According to HSE06, the (H$_{i}$–V$_{Al}$) defect complex in α-Al$_2$O$_3$ (charge 0, spin 1, about C1 symmetry, nucleus: Al with 6 O at 1.83 to 1.96 Å, 1.87 Å from the atom with the most spin) (remark: the ground state is unsure; the isotropic part lacks core polarization) has a principal ²⁷Al hyperfine value (smallest in size) of -11.3 MHz, a principal ²⁷Al hyperfine value (middle in size) of -13.2 MHz and a principal ²⁷Al hyperfine value (largest in size) of -13.3 MHz. At the HSE06 level, the (V$_{N}$–V$_{Al}$) defect complex in AlN (charge +1, spin 1/2, about C1 symmetry, nucleus: Al with 4 N at 1.87 to 1.90 Å, 1.87 Å from the atom with the most spin) (remark: the isotropic part lacks core polarization) shows a principal ²⁷Al hyperfine value (smallest in size) of -26.4 MHz, a principal ²⁷Al hyperfine value (middle in size) of -29.0 MHz and a principal ²⁷Al hyperfine value (largest in size) of -29.5 MHz.